Computed values

When a Si antisite on the Li site in LiSi2N3 (space group Cmc21, #36) is calculated with r2SCAN with HSE06 band edges, the zero-phonon line energy E_ZPL for capture of an electron by the defect with charge +2 is 3.68 eV, the Franck–Condon shift for electron capture at charge +2 is 1.21 eV, the mean energy of the phonons coupled to electron capture by a center of charge +2 is 67 meV, the lower limit of the Huang-Rhys parameter for electron capture at q = +2 is 18.0, the classical activation energy for non-radiative electron capture by a centre of charge +2 is 1.26 eV and the peak photon energy emitted if electron capture by the +2 charge state is radiative is 2.47 eV.